Relaxed structures from a DFT study of Cu on Ga's site at the As core of the perfect 60° dislocation in GaAs (F-43m)

They can include metastable forms and reference structures, such as a clean host or a free molecule. Learned potentials proposed many of the starting structures, and made any amorphous part.

The defect in the dipole's cell (As288CuGa287), relaxed in r2SCAN:
576
Lattice="18.9511 -19.7375 -0.8986 22.6495 19.7375 0.508 0 0 16.0337" pbc="T T T"
As 24.822 -0.432 -0.214
As 23.016 -3.707 0.023
Ga 18.334 -2.874 0.005
Ga 25.321 -2.868 0.025
Ga 23.183 -6.17 0.148
As 16.096 -3.74 0.088
Ga 11.62 -2.963 0.099
As 20.647 -16.859 0.207
Ga 23.025 -16.021 0.209
As 23.193 -13.555 0.238
As 25.61 -10.269 0.239
Ga 20.932 -9.45 0.222
As 20.877 -6.99 0.164
As 27.96 -6.912 0.217
Ga 16.273 -6.178 0.212
As 30.339 -3.429 0.196
Ga 16.129 -16.04 0.263
As 16.283 -13.587 0.319
Ga 25.558 -12.76 0.262
Ga 18.585 -12.741 0.261
As 18.629 -10.286 0.261
Ga 27.955 -9.43 0.284
Ga 30.303 -5.986 0.281
Ga 14.081 -9.5 0.379
As 14.031 -7.083 0.381
As 11.791 -10.294 0.502
Ga 32.88 -2.736 0.496
Ga 9.492 -6.337 0.593
As 7.177 -7.034 0.704
As 9.483 -3.933 0.691
As 40.434 -0.437 0.66
As 33.509 -0.316 0.736
Ga 35.92 0.445 0.691
As 36.465 2.867 0.833
Ga 5.177 -2.852 0.866
Ga 1.204 0.443 1.047
Ga 32.139 3.968 1.005
Ga 34.447 7.038 0.954
As 5.763 -0.434 1.052
Ga 8.199 0.39 1.099
As 8.847 2.785 1.14
As 29.903 3.109 1.143
As 32.134 6.356 1.055
Ga 27.565 7.078 1.237
Ga 29.823 10.29 1.153
Ga 11.41 3.525 1.288
As 11.314 6.054 1.285
Ga 13.661 6.942 1.34
As 13.662 9.461 1.287
As 27.529 9.501 1.25
Ga 25.333 13.589 1.333
Ga 25.445 3.745 1.417
As 18.404 6.153 1.417
As 25.316 6.191 1.354
Ga 20.708 6.982 1.409
As 20.67 9.445 1.379
Ga 16.007 10.28 1.356
Ga 22.973 10.28 1.35
As 23.029 12.738 1.376
As 16.068 12.768 1.358
Ga 18.428 13.56 1.397
As 25.508 16.044 1.411
As 16.245 2.836 1.478
As 23.211 2.862 1.514
Ga 18.543 3.683 1.506
As 18.626 16.024 1.456
Ga 21.001 16.864 1.462
As 14.395 -0.534 1.555
Ga 16.622 0.377 1.689
Ga 23.619 0.424 1.749
As 21.366 -0.438 1.774
As 28.272 -0.355 1.784
As 19.518 -3.714 2.03
Ga 21.793 -2.879 1.997
As 26.605 -3.653 2.074
Ga 14.925 -2.877 2.07
Ga 28.95 -2.767 2.129
Ga 30.269 0.904 2.071
Ga 19.541 -16.022 2.219
Ga 22.045 -12.732 2.242
As 22.098 -10.267 2.229
Ga 24.428 -9.451 2.233
As 17.422 -7.008 2.218
As 24.392 -6.975 2.169
Ga 19.7 -6.166 2.159
Ga 26.718 -6.132 2.197
As 12.699 -3.753 2.221
As 17.207 -16.887 2.253
As 19.716 -13.564 2.258
Ga 15.188 -12.738 2.338
As 29.119 -10.299 2.314
Ga 17.489 -9.454 2.267
As 31.479 -6.879 2.317
Ga 12.848 -6.187 2.34
As 15.21 -10.306 2.365
Ga 10.642 -9.506 2.519
Ga 33.858 -6.117 2.458
As 34.019 -3.633 2.507
As 10.615 -7.101 2.573
Ga 36.456 -2.861 2.568
Ga 6.084 -6.204 2.737
As 36.978 -0.431 2.684
Ga 39.362 0.418 2.674
As 6.181 -3.77 2.836
Ga 8.483 -3.077 2.767
Ga 32.574 0.731 2.782
Ga 35.465 3.788 2.857
As 35.544 6.21 2.936
As 2.299 -0.416 3.034
As 33.174 3.086 2.977
As 9.113 -0.721 3.077
Ga 4.686 0.436 3.061
As 5.215 2.867 3.105
Ga 7.662 3.626 3.144
Ga 30.999 7.12 3.08
As 30.969 9.524 3.134
Ga 28.762 3.906 3.165
As 7.767 6.119 3.173
As 28.721 6.314 3.224
As 12.684 2.716 3.344
Ga 10.141 6.915 3.264
As 24.116 9.458 3.345
Ga 12.492 10.328 3.271
Ga 26.398 10.307 3.271
As 26.434 12.745 3.317
As 26.598 2.917 3.427
Ga 14.998 3.643 3.444
As 14.883 6.131 3.37
As 21.883 6.161 3.417
Ga 17.209 6.971 3.408
Ga 24.161 7.008 3.362
As 17.183 9.449 3.369
Ga 19.511 10.266 3.383
As 19.575 12.732 3.398
Ga 21.904 13.565 3.391
Ga 24.44 16.891 3.432
Ga 13.216 0.248 3.487
As 19.762 2.859 3.535
Ga 22.035 3.704 3.502
As 22.105 16.023 3.454
As 17.885 -0.441 3.737
Ga 20.146 0.411 3.732
Ga 27.042 0.501 3.736
As 24.822 -0.429 3.796
As 23.016 -3.705 4.03
Ga 18.319 -2.873 4.005
Ga 25.321 -2.866 4.033
As 16.08 -3.749 4.083
As 20.654 -16.861 4.213
Ga 23.034 -16.027 4.214
As 23.196 -13.56 4.245
As 25.613 -10.275 4.248
Ga 20.932 -9.449 4.229
As 20.877 -6.989 4.17
As 27.96 -6.913 4.227
Ga 16.263 -6.184 4.218
Ga 23.183 -6.168 4.155
As 30.339 -3.43 4.205
Ga 16.128 -16.041 4.268
As 16.284 -13.589 4.324
Ga 25.561 -12.769 4.272
Ga 18.584 -12.738 4.267
As 18.628 -10.283 4.266
Ga 27.956 -9.432 4.298
As 13.995 -7.026 4.332
Ga 30.302 -5.987 4.29
Ga 11.669 -3.02 4.333
Ga 14.063 -9.457 4.358
As 11.188 -0.644 4.405
As 11.785 -10.279 4.501
Ga 32.878 -2.737 4.504
Ga 9.476 -6.356 4.61
As 7.166 -7.045 4.72
As 9.49 -3.972 4.731
As 40.446 -0.439 4.664
As 33.504 -0.316 4.743
Ga 35.915 0.445 4.696
As 36.464 2.867 4.839
Ga 5.188 -2.856 4.87
Ga 1.223 0.44 5.046
Ga 32.14 3.973 5.011
Ga 34.447 7.05 4.957
As 5.752 -0.443 5.068
Ga 8.187 0.344 5.072
As 32.134 6.362 5.061
As 8.845 2.755 5.156
As 29.905 3.113 5.151
Ga 27.563 7.076 5.245
Ga 29.817 10.284 5.162
Ga 11.385 3.459 5.305
As 11.323 6.01 5.284
As 13.661 9.45 5.296
As 27.526 9.497 5.259
Ga 25.338 13.589 5.34
Ga 25.443 3.744 5.425
As 18.406 6.154 5.426
As 25.314 6.189 5.362
Ga 13.659 6.928 5.351
Ga 20.711 6.983 5.417
As 20.672 9.445 5.387
Ga 16.005 10.274 5.364
Ga 22.976 10.281 5.357
As 23.034 12.739 5.383
As 16.067 12.763 5.367
Ga 18.428 13.558 5.405
As 25.518 16.042 5.417
As 16.256 2.836 5.496
As 23.208 2.862 5.522
Ga 18.556 3.687 5.516
As 18.628 16.022 5.464
Ga 21.004 16.864 5.469
As 14.45 -0.535 5.644
Ga 16.683 0.387 5.709
As 21.355 -0.438 5.778
As 28.276 -0.353 5.791
Ga 23.612 0.423 5.755
As 19.512 -3.714 6.029
Ga 21.789 -2.879 6.001
As 26.607 -3.651 6.081
Ga 14.944 -2.927 6.086
Ga 28.951 -2.766 6.137
Ga 30.271 0.908 6.079
Ga 19.54 -16.022 6.221
Ga 22.044 -12.731 6.246
As 22.098 -10.267 6.234
Ga 24.428 -9.451 6.238
As 17.418 -7.011 6.221
As 24.393 -6.975 6.174
Ga 19.697 -6.168 6.162
Ga 26.718 -6.13 6.205
As 17.206 -16.889 6.257
As 19.715 -13.564 6.262
Ga 15.184 -12.729 6.332
As 15.201 -10.293 6.344
As 29.122 -10.32 6.319
Ga 17.486 -9.457 6.272
As 31.478 -6.885 6.324
As 12.759 -3.867 6.332
Ga 12.877 -6.277 6.378
Ga 10.64 -9.519 6.532
Ga 33.855 -6.121 6.466
As 34.016 -3.636 6.513
As 10.615 -7.12 6.586
Ga 36.452 -2.862 6.572
As 36.974 -0.432 6.686
Ga 39.356 0.418 6.671
Ga 6.078 -6.207 6.75
Ga 8.475 -3.086 6.787
Ga 32.575 0.732 6.79
As 6.172 -3.774 6.851
Ga 35.466 3.791 6.861
As 35.543 6.213 6.938
As 2.296 -0.416 7.047
As 33.175 3.087 6.983
As 9.082 -0.725 7.133
Ga 4.685 0.433 7.072
As 5.215 2.862 7.116
Ga 30.997 7.115 7.089
As 30.967 9.516 7.144
Ga 7.666 3.61 7.16
Ga 28.761 3.904 7.173
As 7.768 6.105 7.185
As 28.719 6.311 7.232
Ga 10.149 6.883 7.269
Ga 12.49 10.32 7.28
Ga 26.395 10.305 7.28
As 26.43 12.741 7.328
As 12.675 2.705 7.369
As 26.597 2.915 7.435
As 14.881 6.122 7.382
As 21.882 6.16 7.427
Ga 17.208 6.965 7.418
Ga 24.16 7.006 7.371
As 17.181 9.444 7.377
As 24.114 9.456 7.354
Ga 19.51 10.263 7.391
As 19.575 12.73 7.406
Ga 21.905 13.564 7.397
Ga 24.445 16.889 7.437
Ga 13.172 0.247 7.543
As 19.764 2.857 7.547
Ga 14.998 3.634 7.463
Ga 22.037 3.703 7.512
As 22.107 16.022 7.461
Ga 20.154 0.411 7.749
Ga 27.042 0.5 7.741
As 17.891 -0.446 7.764
As 24.823 -0.43 7.8
As 23.017 -3.707 8.032
Ga 18.341 -2.881 8.019
Ga 25.321 -2.867 8.039
As 16.104 -3.754 8.106
As 20.646 -16.859 8.216
Ga 23.025 -16.019 8.216
As 23.192 -13.554 8.25
Ga 20.931 -9.452 8.234
As 20.876 -6.992 8.173
As 27.96 -6.916 8.232
Ga 16.275 -6.197 8.231
Ga 23.182 -6.17 8.16
As 30.339 -3.431 8.212
Ga 16.128 -16.04 8.271
As 16.281 -13.587 8.321
Ga 25.558 -12.765 8.276
Ga 18.584 -12.743 8.272
As 18.628 -10.289 8.269
As 25.611 -10.273 8.253
Ga 27.957 -9.436 8.299
Ga 30.302 -5.988 8.296
Ga 14.08 -9.508 8.371
As 14.027 -7.091 8.354
Ga 11.659 -3.059 8.364
As 11.789 -10.295 8.51
Ga 32.879 -2.736 8.511
As 11.165 -0.689 8.456
Ga 9.476 -6.378 8.623
As 7.163 -7.056 8.729
As 9.477 -3.993 8.748
As 40.424 -0.439 8.666
As 33.509 -0.316 8.75
Ga 35.92 0.446 8.703
As 36.465 2.868 8.845
Ga 5.178 -2.859 8.882
Ga 1.19 0.445 9.04
Ga 32.14 3.966 9.019
Ga 34.446 7.038 8.966
As 5.73 -0.445 9.096
Ga 8.174 0.327 9.134
As 32.133 6.354 9.068
As 8.835 2.741 9.186
As 29.904 3.106 9.157
Ga 29.814 10.274 9.171
Ga 11.374 3.432 9.343
As 11.322 5.991 9.302
Ga 27.562 7.072 9.254
As 13.658 9.444 9.305
As 27.523 9.492 9.268
Ga 25.332 13.585 9.348
Ga 25.443 3.742 9.434
As 18.402 6.148 9.437
As 25.313 6.187 9.371
Ga 13.656 6.919 9.365
Ga 20.708 6.979 9.427
As 20.668 9.441 9.395
Ga 16.003 10.27 9.373
Ga 22.972 10.278 9.366
As 23.028 12.735 9.392
As 16.064 12.76 9.374
Ga 18.424 13.556 9.412
As 25.51 16.037 9.428
As 16.249 2.827 9.513
As 23.21 2.861 9.531
Ga 18.552 3.68 9.529
As 18.621 16.02 9.469
Ga 20.994 16.862 9.47
As 14.414 -0.543 9.693
Ga 16.667 0.374 9.731
As 21.369 -0.441 9.786
As 28.273 -0.356 9.799
Ga 23.622 0.423 9.762
As 19.531 -3.72 10.04
Ga 21.803 -2.882 10.009
As 26.605 -3.653 10.088
Ga 14.959 -2.937 10.107
Ga 28.95 -2.768 10.144
Ga 30.271 0.901 10.085
Ga 19.539 -16.023 10.23
As 22.095 -10.267 10.243
Ga 24.425 -9.451 10.245
As 17.431 -7.023 10.23
As 24.39 -6.975 10.182
Ga 19.707 -6.173 10.171
Ga 26.717 -6.133 10.21
As 17.203 -16.884 10.265
As 19.713 -13.565 10.271
Ga 15.19 -12.749 10.344
Ga 22.042 -12.732 10.255
As 29.12 -10.312 10.323
Ga 17.493 -9.468 10.28
As 31.478 -6.882 10.331
As 12.792 -3.937 10.309
As 15.214 -10.321 10.36
Ga 12.89 -6.342 10.378
Ga 10.64 -9.542 10.541
Ga 33.856 -6.119 10.474
As 34.018 -3.634 10.522
As 10.615 -7.145 10.595
Ga 36.455 -2.861 10.582
As 36.976 -0.431 10.697
Ga 39.359 0.421 10.685
Ga 6.074 -6.219 10.758
Ga 8.471 -3.116 10.806
Ga 32.576 0.729 10.797
As 6.164 -3.784 10.861
Ga 35.466 3.786 10.871
As 35.543 6.207 10.949
As 2.242 -0.415 11.041
Ga 4.598 0.454 11.047
As 33.174 3.084 10.992
As 5.196 2.87 11.116
Ga 30.996 7.104 11.097
As 9.035 -0.75 11.236
Ga 7.649 3.625 11.173
Ga 28.76 3.897 11.181
As 7.761 6.116 11.188
As 28.717 6.304 11.239
As 30.964 9.504 11.151
Ga 10.142 6.895 11.273
Ga 12.489 10.323 11.286
Ga 26.392 10.3 11.289
As 26.425 12.737 11.336
As 12.668 2.692 11.425
As 26.596 2.912 11.443
As 14.876 6.117 11.394
As 21.881 6.159 11.435
Ga 17.204 6.961 11.43
Ga 24.159 7.004 11.379
As 17.178 9.441 11.386
As 24.111 9.454 11.362
Ga 19.506 10.26 11.4
As 19.569 12.727 11.413
Ga 21.897 13.56 11.405
Ga 24.418 16.887 11.436
Ga 15 3.628 11.489
Ga 22.036 3.702 11.521
As 22.089 16.019 11.466
As 19.763 2.857 11.559
Ga 13.346 0.29 11.721
Ga 20.165 0.411 11.749
As 17.911 -0.449 11.765
As 24.823 -0.433 11.81
Ga 27.043 0.497 11.751
As 23.018 -3.708 12.047
Ga 18.356 -2.881 12.023
Ga 25.323 -2.869 12.049
As 16.129 -3.771 12.105
As 20.645 -16.859 12.229
Ga 23.021 -16.021 12.227
Ga 20.932 -9.452 12.246
As 20.878 -6.992 12.187
As 27.959 -6.913 12.239
Ga 16.286 -6.209 12.235
Ga 23.184 -6.171 12.171
As 30.338 -3.43 12.22
Ga 16.128 -16.041 12.286
As 16.281 -13.588 12.341
As 23.191 -13.555 12.26
Ga 25.556 -12.76 12.285
Ga 18.584 -12.743 12.284
As 18.628 -10.288 12.285
As 25.609 -10.269 12.261
Ga 27.955 -9.432 12.306
Ga 30.302 -5.987 12.304
Ga 14.087 -9.528 12.38
As 14.043 -7.116 12.362
Ga 11.704 -3.289 12.365
As 11.279 -0.901 12.402
As 11.79 -10.3 12.523
Ga 32.879 -2.736 12.52
Ga 9.466 -6.422 12.634
As 7.15 -7.077 12.737
As 40.431 -0.437 12.683
Ga 35.918 0.445 12.714
As 9.46 -4.042 12.761
As 33.506 -0.316 12.76
Ga 5.142 -2.859 12.871
As 36.465 2.867 12.856
Ga 32.14 3.965 13.029
Ga 34.447 7.033 12.977
As 5.619 -0.426 13.053
Ga 1.2 0.444 13.068
Ga 7.981 0.377 13.109
As 32.132 6.353 13.079
As 8.807 2.744 13.18
As 29.904 3.106 13.168
Ga 29.808 10.256 13.178
As 11.311 6.017 13.301
Ga 27.558 7.064 13.261
As 13.658 9.452 13.311
As 27.516 9.482 13.276
Ga 11.396 3.474 13.41
Ga 25.442 3.739 13.442
As 18.404 6.152 13.447
As 25.31 6.182 13.379
Ga 13.653 6.929 13.376
Ga 20.708 6.981 13.435
As 20.668 9.443 13.404
Ga 16.003 10.274 13.382
Ga 22.971 10.278 13.374
As 23.023 12.735 13.399
As 16.065 12.763 13.382
Ga 18.425 13.558 13.422
Ga 25.324 13.584 13.354
As 25.483 16.038 13.426
As 16.248 2.831 13.533
As 23.208 2.858 13.54
Ga 18.545 3.684 13.539
As 18.623 16.022 13.48
Ga 20.997 16.864 13.485
Ga 16.69 0.374 13.727
As 14.459 -0.502 13.814
As 21.364 -0.44 13.798
As 28.274 -0.356 13.809
Ga 23.618 0.42 13.772
Ga 21.797 -2.881 14.022
As 19.523 -3.716 14.058
As 26.606 -3.653 14.099
Ga 14.984 -2.895 14.072
Ga 30.271 0.902 14.097
Ga 19.539 -16.022 14.244
As 17.427 -7.016 14.249
As 24.391 -6.974 14.193
Ga 19.703 -6.169 14.183
Ga 26.718 -6.132 14.22
Ga 28.95 -2.768 14.154
As 17.205 -16.886 14.278
As 19.714 -13.564 14.283
Ga 22.043 -12.732 14.266
As 22.097 -10.267 14.254
As 29.118 -10.303 14.332
Ga 17.49 -9.462 14.295
Ga 24.426 -9.45 14.256
As 31.478 -6.879 14.34
As 12.865 -3.996 14.328
Ga 15.189 -12.739 14.362
As 15.208 -10.308 14.387
Ga 12.914 -6.387 14.396
Ga 33.857 -6.118 14.482
As 34.018 -3.633 14.531
Ga 10.64 -9.541 14.554
As 10.624 -7.144 14.607
Ga 36.455 -2.861 14.592
As 36.975 -0.431 14.708
Ga 39.358 0.419 14.698
Ga 6.05 -6.242 14.761
Ga 8.372 -3.151 14.778
Ga 32.575 0.73 14.809
As 6.089 -3.814 14.851
Ga 35.467 3.786 14.882
As 11.224 -0.685 14.975
As 33.175 3.085 15.003
As 35.544 6.208 14.961
As 8.811 -0.754 15.069
As 2.273 -0.414 15.07
Ga 4.647 0.449 15.104
As 5.199 2.873 15.132
Ga 30.996 7.106 15.108
Ga 7.644 3.632 15.168
Ga 28.76 3.9 15.19
As 7.761 6.123 15.197
As 28.717 6.307 15.249
As 30.964 9.507 15.161
Ga 10.141 6.909 15.28
Ga 12.491 10.328 15.294
Ga 26.385 10.29 15.297
As 26.406 12.723 15.342
As 12.65 2.665 15.417
As 14.881 6.13 15.397
As 21.88 6.157 15.444
Ga 17.203 6.972 15.435
Ga 24.157 7.001 15.388
As 24.106 9.448 15.371
As 17.183 9.451 15.394
Ga 19.51 10.267 15.409
As 19.574 12.733 15.423
Ga 21.902 13.565 15.416
As 26.596 2.913 15.452
Ga 14.938 3.631 15.484
Ga 22.035 3.702 15.528
As 22.099 16.023 15.48
Ga 24.433 16.89 15.458
As 19.764 2.857 15.564
Cu 13.295 0.392 15.657
As 17.904 -0.442 15.784
Ga 20.158 0.411 15.765
Ga 27.041 0.498 15.76
